Simulation summary

Within PBEsol on HSE06 geometries, an O vacancy with added H (charge -1; 0.8 Å into the amorphous SiO2 from the interface; nearest its centre are O at 1.2 Å, Si at 1.3 Å and H at 1.3 Å) in a stack of SiO2 on 4H-SiC(11-20) (remark: atoms' shifts narrowly missed their lab check; one small model of the interface; its carriers may lie in a trap of the stack's own; the passivant doesn't stay bonded at the defect) is found to have a change in initial-state C 1s binding energy caused by the defect at one atom 3.8 Å from its centre of -0.21 eV, a change in initial-state Si 2p binding energy caused by the defect at one atom 3.9 Å from its centre of -0.87 eV, a change in initial-state O 1s binding energy caused by the defect at one atom 4.1 Å from its centre of -0.20 eV, a change in initial-state Si 2p binding energy caused by the defect at one atom 4.1 Å from its centre of -0.43 eV and a change in initial-state O 1s binding energy caused by the defect at one atom 4.4 Å from its centre of -0.50 eV.